Simulation summary

We ran N12 on a Sb2 Se1 Y3(11-20) slab in P-3m1, #164 (6.4 Å thin film) and found that its density of states within about 0.2 eV of the Fermi level is 0.548 states/eV per atom.
When an Au5 Cu3(110) slab in P4/mmm, #123 (6.0 Å thin film) is calculated with r²SCAN, the work function is 5.0 eV.
When a neutral Zn vacancy (14-fold site) in Cu4Zn8Sn in C2/m (26-atom cell) is calculated with HISS, the density of states within about 0.4 eV of the Fermi level is 0.236 states/eV per atom.
When the (100) surface of CsLi2Sb in Pmmn (19.1 Å film) is calculated with r²SCAN, the surface energy is 0.5 J/m².